- tetragonal ordered Hf1.5Zr0.5Pd (P4mm, #99): DFT (PBEsol) electronic density of states near the Fermi level (within about 0.4 eV) 0.674 states/eV per atom, largest normal-mode wavenumber at the simulation cell's Brillouin-zone center 207.9 cm-1
- tetragonal La3AuGa2 (P4/mmm, #123): r2SCAN+SOC electronic density of states near the Fermi level (within about 0.4 eV) 0.757 states/eV per atom